- gallium phosphide, F interstitial, in the q = -1 charge state: r2SCAN d_F–Ga (4 nearest Ga) 2.25 Å, F–Ga stretching force constant for the 4 nearest Ga neighbors -0.4 eV/Å², d_F–P (6 nearest P) 2.81 Å, F–P stretching force constant for the 6 nearest P neighbors 2.3 eV/Å²
- monoclinic gallium(III) oxide, F dopant on an O site, 3-fold O site, two of its bonds to octahedral Ga, q = +1: HSE06 distance between F and its nearest Ga neighbour 1.94 Å, F–Ga stretching force constant for the nearest Ga atom 5.1 eV/Å², distance from F to each of its 2nd to 3rd closest Ga neighbors 2.18 Å, bond-stretching force constant between fluorine and each of its 2nd to 3rd closest gallium atoms -0.7 eV/Å²
- indium gallium zinc oxide (R3m), F interstitial, ordered approximant, net defect charge -1 e: PBEsol (remark: its small supercell probably lowers the symmetry) d_F–Ga (3 nearest Ga) 1.98 Å, F–Ga stretching force constant for the 3 nearest Ga neighbors 4.4 eV/Å², d_F–O (3 nearest O) 2.24 Å, F–O stretching force constant for the 3 nearest O neighbors 7.7 eV/Å², distance from F to each of its 4th through 6th closest O neighbors 2.40 Å, bond-stretching force constant k between F and its 4th through 6th closest O atoms 4.2 eV/Å²